| crystal | symmetry | functional | remark | formation energy [eV per atom] |
|---|---|---|---|---|
| NiFe<sub>2</sub> | Fm-3m | LDA | - | 0.62 |
| WTaSi<sub>4</sub> | Pmma | PBE | doubtful: it includes the strain energy of another functional's geometry | -0.11 |